First-principles data

clean Cu(111) vs. amorphous SiO2 with 4.1 OH/nm², initial uptake of trichloro(cyclopentadienyl)hafnium after the inhibitor bis(dimethylamino)dimethylsilane (100 Pa; a layer with a one-molecule gap in each cell wherever it stays), precursor at 10 Pa / transition-state theory on optB88-vdW//r2SCAN+rVV10 (no better than guessing on published processes) (remark: r2SCAN+rVV10 missed its lab check on sticking probabilities; first steps on ideal surfaces, not a film's selectivity; one patch of a glass that a learned potential made; the limits are for a further step that takes 1 s or no time; the slab has a lower form; this approach missed its lab check on selectivity; uptake on SiO2 may be too high) / log10 uptake-rate ratio, Cu(111) over SiO2, at 150 °C (lower bound) -6.8 / log10 uptake-rate ratio, Cu(111) over SiO2, at 250 °C (lower bound) -7.8 / log10 uptake-rate ratio, Cu(111) over SiO2, at 350 °C (lower bound) -8.6 / upper bound for the uptake rate on Cu(111) relative to that on SiO2, as log10, at 150 °C 2.1 / upper bound for the uptake rate on Cu(111) relative to that on SiO2, as log10, at 250 °C 2.5 / upper bound for the uptake rate on Cu(111) relative to that on SiO2, as log10, at 350 °C 2.3